Y3RhZn2 (space group P4/mmm), Pt substituting for Rh, 1 in 4 by r2SCAN meta-GGA => a 3.513 Å, unit-cell edge length c 10.59 Å, mean dopant-site bond length (CN = 8) 3.001 Å, relative change in volume per atom 0.390 %
LaNiAl (space group P21/c, No. 14), point defect Zn_Al, substitution level 1/8 by vdW-DF-C09 => density of states within about 0.4 eV of the Fermi energy 0.635 states/eV per atom
Co2ZnGe (space group P4/mmm, No. 123), point defect Ni_Co, substitution level 1/16 by BEEF-vdW (remark: doubtful: it includes the strain energy of another functional's geometry) => substitution energy -0.34 eV
InGa2As3 (space group C2221) by r2SCAN meta-GGA => a 5.831 Å, unit-cell edge length b 17.37 Å, unit-cell edge length c 5.815 Å
MgHfPtZn (space group F-43m) by PET-OMAD-S (machine-learned potential) => incompressibility 131 GPa
ordered Ge2.5Si1.5C (space group Imm2, No. 44), (010) surface plane, 5.4 Å thick film by HSE06 hybrid DFT (remark: doubtful: it includes the strain energy of another functional's geometry) => surface energy 1.02 J/m²
L21 MnCo2Sn, point defect Ge_Co, Ge doping level: 12.5% by MN15-L => density of states within about 0.4 eV of the Fermi energy 0.430 states/eV per atom, spin polarisation in the vicinity of the Fermi level -26.46 %, net spin magnetisation per cell 22.82 μB, max. atomic spin moment m_s 3.841 μB
Y6AgAuZn4 (space group I4/mmm, No. 139) by DFT (PBEsol) => power reflection coefficient at 589 nm 56.56 %, real part of the complex refractive index at 589 nm 2.369, imaginary refractive index (589 nm) 3.235, real part of the complex refractive index at 193 nm 1.498, imaginary refractive index (193 nm) 2.088